Formula; Space group; Method; Result
Sr₂RhAuC; No. 123; r²SCAN; "interband ε2 (0.5 eV) 5.8; interband ε2 (0.75 eV) 7.8; interband ε2 (1 eV) 7.1; interband ε2 (1.25 eV) 9.2; interband ε2 (1.5 eV) 11; interband ε2 (2 eV) 14"
C₈H₇NO₂; No. 4; r2SCAN+rVV10 shifted to the HSE06 gap; "onset of direct absorption at 1 per μm 3.57 eV; calculated onset above band gap 0.06 eV; onset of direct absorption at 10 per μm 3.57 eV; direct absorption at 589 nm 0.00 per μm; efficiency of an ideal solar cell 0.5 μm thick by direct absorption 1.0 %"
NaSrPt₆B₂; No. 191; r²SCAN; "interband ε2 (0.5 eV) 25; interband ε2 (0.75 eV) 22; interband ε2 (1 eV) 27; interband ε2 (1.25 eV) 37; interband ε2 (1.5 eV) 37; interband ε2 (2 eV) 20"
AgW(PO₄)₂; No. 12; r2SCAN+U shifted to the HSE06 gap; "refractive index at 589 nm (at 22° from a) 1.92; refractive index at 589 nm (at 22° from b) 1.99; refractive index at 589 nm (at 25° from c) 2.01"
La₃TaO₇; No. 2; r²SCAN; "shear modulus 69.3 GPa; Young's modulus 180 GPa; Poisson ratio 0.30; density 7.02 g/cm³; hydrostatic bulk modulus 145 GPa; universal anisotropy index 0.23"
MnFe; No. 129; r²SCAN; "interband ε2 (3 eV) 12; interband ε2 (5 eV) 6.6"
CdZn4Te4S; Imm2; GW (G0W0@r2SCAN); calculated band gap 2.24 eV
AgMg2WO6; P1; r²SCAN; "gap slope with pressure -18.4 meV/GPa; calculated gap slope with log volume 2.36 eV; calculated least direct gap slope with log volume 2.36 eV; log moment slope with log volume 0.16; hydrostatic bulk modulus 128 GPa"
C₁₃H₁₃ClN₂O; No. 2; r2SCAN+rVV10; "quadrupole coupling size (Cl) 5.64 MHz; highest NQR line (Cl) 2.95 MHz"
NaBeAsO₄; No. 82; r²SCAN; "elastic constant (C11) 137 GPa; elastic constant (C12) 32.6 GPa; elastic constant (C13) 44.1 GPa; elastic constant (C33) 84.4 GPa; elastic constant (C44) 44.2 GPa; elastic constant (C66) 44.3 GPa"
Cs₃Ba(AsO₄)₂; No. 12; r²SCAN; "energy above hull 61 meV/atom; cohesive energy 4.24 eV/atom; density 4.68 g/cm³"
Ni₃Au₂Ga₈; No. 65; r²SCAN; "nearest neighbours (Ni–Ga) 2.46 Å; nearest neighbours (Au–Ga) 2.58 Å"